DFT results

Formula, Space group, System, Functional, Remark, Result
indium phosphide (InP), -, "substitutional O impurity at the P site, optimal growth conditions for doping, O at -3.3 eV and P at -0.71 eV on a chemical-potential scale where the pure elements are 0", r2SCAN+rVV10 with HSE06 band edges, not converged with the cell's size; not checked against measurements, formation energy at the VBM for charge state 0 1.94 eV
baddeleyite (ZrO2), -, "substitutional Cu impurity at the Zr site, optimal growth conditions for doping, Cu at -0.47 eV and Zr at -9.04 eV on a chemical-potential scale where the pure elements are 0", r2SCAN with HSE06 band edges, not checked against measurements, formation energy at the VBM for charge state +3 1.56 eV; formation energy at the VBM for charge state +2 1.90 eV; formation energy at the VBM for charge state +1 2.62 eV; formation energy at the VBM for charge state 0 4.23 eV; formation energy at the VBM for charge state -1 4.54 eV; formation energy at the VBM for charge state -2 6.43 eV
Pb2ZrTiO6, R3m, "interstitial P, with the pure elements as reservoirs", HSE06 hybrid DFT, a lower state may be missing; the guest may have taken a host atom's site; not checked against measurements, formation energy at the VBM for charge state -3 12.52 eV
tellurantimony (Sb2Te3), -, "substitutional Mo impurity at the Sb site, optimal growth conditions for doping, Mo at -0.48 eV and Sb at 0 eV on a chemical-potential scale where the pure elements are 0", r2SCAN+rVV10 with HSE06 band edges, an unsure finite-size correction; the defect may not keep this charge in a larger cell; not checked against measurements, formation energy at the VBM for charge state +2 1.47 eV; formation energy at the VBM for charge state +1 1.17 eV